Calculated properties

| crystal | symmetry | functional | bulk modulus [GPa] |
|---|---|---|---|
| ZrTi2Pd3Si3 | P3m1 | PET-OMat-S (machine-learned potential) | 142 |